Calculated properties

1. C9H6CrO3 [P21/m]: r²SCAN+rVV10 theoretical E_g (direct) 3.39 eV